Calculations on rhombohedral ZnGa4As4S (No. 160) (at 300 K) with r²SCAN yield a lattice thermal conductivity within one 100 nm grain (a) of 9.6 W/(m K), a lattice thermal conductivity within one 100 nm grain (b) of 9.6 W/(m K) and a lattice thermal conductivity within one 100 nm grain (c) of 6.0 W/(m K). Calculations on orthorhombic calcium manganese nitride Ca3MnN3 (No. 63) (at 300 K) with r²SCAN yield a lattice thermal conductivity within one 100 nm grain (a) of 4.3 W/(m K), a lattice thermal conductivity within one 100 nm grain (b) of 4.8 W/(m K) and a lattice thermal conductivity within one 100 nm grain (c) of 6.3 W/(m K). With r²SCAN, we obtain for orthorhombic gold oxide Au2O3 (No. 43) (at 600 K) a lattice thermal conductivity within one 100 nm grain (a) of 13 W/(m K), a lattice thermal conductivity within one 100 nm grain (b) of 8.6 W/(m K) and a lattice thermal conductivity within one 100 nm grain (c) of 4.6 W/(m K). With r2SCAN+U, we obtain for monoclinic CrSn(PO4)2 (No. 11) (at 300 K) a lattice thermal conductivity within one 100 nm grain (a) of 3.0 W/(m K), a lattice thermal conductivity within one 100 nm grain (b) of 3.3 W/(m K) and a lattice thermal conductivity within one 100 nm grain (c) of 2.7 W/(m K). Calculations on monoclinic chromium tungsten oxide CrWO3 (No. 14) (at 600 K) with r2SCAN+U yield a lattice thermal conductivity within one 100 nm grain (a) of 3.5 W/(m K), a lattice thermal conductivity within one 100 nm grain (b) of 3.7 W/(m K) and a lattice thermal conductivity within one 100 nm grain (c) of 3.4 W/(m K). Calculations on orthorhombic ErSCl (No. 59) (at 600 K) with r2SCAN+rVV10 yield a lattice thermal conductivity within one 100 nm grain (a) of 2.6 W/(m K), a lattice thermal conductivity within one 100 nm grain (b) of 2.6 W/(m K) and a lattice thermal conductivity within one 100 nm grain (c) of 0.35 W/(m K). Calculations on rhombohedral bismuth scandium oxide BiScO3 (No. 161) (at 300 K) with r²SCAN yield a lattice thermal conductivity within one 100 nm grain (a) of 2.4 W/(m K), a lattice thermal conductivity within one 100 nm grain (b) of 2.4 W/(m K) and a lattice thermal conductivity within one 100 nm grain (c) of 2.3 W/(m K). With r²SCAN, we obtain for Cu3TaSe3S (R3m) (at 600 K) a lattice thermal conductivity within one 100 nm grain (a) of 1.6 W/(m K), a lattice thermal conductivity within one 100 nm grain (b) of 1.6 W/(m K) and a lattice thermal conductivity within one 100 nm grain (c) of 1.5 W/(m K). With r2SCAN+rVV10, we obtain for TcCl4 (Pbca) (at 300 K) a lattice thermal conductivity within one 100 nm grain (a) of 1.5 W/(m K), a lattice thermal conductivity within one 100 nm grain (b) of 0.51 W/(m K) and a lattice thermal conductivity within one 100 nm grain (c) of 0.42 W/(m K). With r²SCAN, we obtain for orthorhombic ordered Ge0.5Si0.5 (No. 51) (at 600 K) a lattice thermal conductivity within one 100 nm grain (a) of 17 W/(m K), a lattice thermal conductivity within one 100 nm grain (b) of 12 W/(m K) and a lattice thermal conductivity within one 100 nm grain (c) of 9.8 W/(m K). Calculations on tetragonal strontium lanthanum aluminum oxide SrLaAlO4 (No. 107) (at 300 K) with r²SCAN yield a lattice thermal conductivity within one 100 nm grain (a) of 6.4 W/(m K), a lattice thermal conductivity within one 100 nm grain (b) of 6.4 W/(m K) and a lattice thermal conductivity within one 100 nm grain (c) of 4.5 W/(m K). Calculations on orthorhombic Mg2OS (No. 59) (at 300 K) with r²SCAN yield a lattice thermal conductivity within one 100 nm grain (a) of 6.5 W/(m K), a lattice thermal conductivity within one 100 nm grain (b) of 9.4 W/(m K) and a lattice thermal conductivity within one 100 nm grain (c) of 4.2 W/(m K). Calculations on monoclinic manganese rhodium sulfide Mn4RhS8 (No. 12) (at 300 K) with r²SCAN yield a lattice thermal conductivity within one 100 nm grain (a) of 3.5 W/(m K), a lattice thermal conductivity within one 100 nm grain (b) of 4.4 W/(m K) and a lattice thermal conductivity within one 100 nm grain (c) of 3.5 W/(m K). Calculations on ScCrN2 (R-3m) (at 300 K) with r²SCAN yield a lattice thermal conductivity within one 100 nm grain (a) of 26 W/(m K), a lattice thermal conductivity within one 100 nm grain (b) of 26 W/(m K) and a lattice thermal conductivity within one 100 nm grain (c) of 17 W/(m K). Calculations on Ba2Sr(BO3)2 (R-3m) (at 300 K) with r²SCAN yield a lattice thermal conductivity within one 100 nm grain (a) of 1.4 W/(m K), a lattice thermal conductivity within one 100 nm grain (b) of 1.4 W/(m K) and a lattice thermal conductivity within one 100 nm grain (c) of 1.1 W/(m K). Calculations on Nd3MnAlS7 (P63) (at 600 K) with r²SCAN yield a lattice thermal conductivity within one 100 nm grain (a) of 0.78 W/(m K), a lattice thermal conductivity within one 100 nm grain (b) of 0.78 W/(m K) and a lattice thermal conductivity within one 100 nm grain (c) of 1.1 W/(m K). With r2SCAN+U, we obtain for sarcopside Fe3(PO4)2 (No. 14) (at 600 K) a lattice thermal conductivity within one 100 nm grain (a) of 2.1 W/(m K), a lattice thermal conductivity within one 100 nm grain (b) of 2.4 W/(m K) and a lattice thermal conductivity within one 100 nm grain (c) of 2.0 W/(m K). Calculations on tetragonal DyBi2O4Br (No. 123) (at 300 K) with r²SCAN yield a lattice thermal conductivity within one 100 nm grain (a) of 6.9 W/(m K), a lattice thermal conductivity within one 100 nm grain (b) of 6.9 W/(m K) and a lattice thermal conductivity within one 100 nm grain (c) of 0.84 W/(m K). With r2SCAN+U, we obtain for monoclinic NaDyNiWO6 (No. 4) (at 600 K) a lattice thermal conductivity within one 100 nm grain (a) of 2.0 W/(m K), a lattice thermal conductivity within one 100 nm grain (b) of 2.1 W/(m K) and a lattice thermal conductivity within one 100 nm grain (c) of 1.6 W/(m K). Calculations on orthorhombic cadmium uranium oxide CdUO4 (No. 65) (at 600 K) with r²SCAN yield a lattice thermal conductivity within one 100 nm grain (a) of 3.7 W/(m K), a lattice thermal conductivity within one 100 nm grain (b) of 2.4 W/(m K) and a lattice thermal conductivity within one 100 nm grain (c) of 5.0 W/(m K). With r2SCAN+rVV10, we obtain for monoclinic rubidium gold bromide RbAuBr4 (No. 14) (at 300 K) a lattice thermal conductivity within one 100 nm grain (a) of 0.24 W/(m K), a lattice thermal conductivity within one 100 nm grain (b) of 0.29 W/(m K) and a lattice thermal conductivity within one 100 nm grain (c) of 0.28 W/(m K). With r2SCAN+rVV10, we obtain for monoclinic Rb2In2As2O (No. 12) (at 300 K) a lattice thermal conductivity within one 100 nm grain (a) of 1.9 W/(m K), a lattice thermal conductivity within one 100 nm grain (b) of 1.9 W/(m K) and a lattice thermal conductivity within one 100 nm grain (c) of 0.89 W/(m K). Calculations on layered perovskite K2ZnF4 (at 300 K) with r²SCAN yield a lattice thermal conductivity within one 100 nm grain (a) of 2.0 W/(m K), a lattice thermal conductivity within one 100 nm grain (b) of 2.0 W/(m K) and a lattice thermal conductivity within one 100 nm grain (c) of 1.3 W/(m K). Calculations on orthorhombic CaTaO2N (No. 26) (at 300 K) with r²SCAN yield a lattice thermal conductivity within one 100 nm grain (a) of 3.2 W/(m K), a lattice thermal conductivity within one 100 nm grain (b) of 2.5 W/(m K) and a lattice thermal conductivity within one 100 nm grain (c) of 3.4 W/(m K).